{"formula": "ordered Cs₀.₅K₀.₅AgO", "sg": "Immm, no. 71", "xc": "HSE06", "remark": "doubtful: it includes the strain energy of another functional's geometry", "energy of mixing ΔE_mix (reference states: CsAgO and KAgO, both in space group I4/mmm) [meV per atom]": 18.82}
{"formula": "CsK3Ag4O4", "sg": "Imm2", "xc": "PBEsol", "energy of mixing ΔE_mix (reference states: CsAgO and KAgO, both in space group I4/mmm) [meV per atom]": 17.59}